La2Ni4GeSi3 in P-4m2, neutral Ge-on-Si antisite (4-fold site), 30-atom cell, from the pure elements / r2SCAN / formation enthalpy 0.2 eV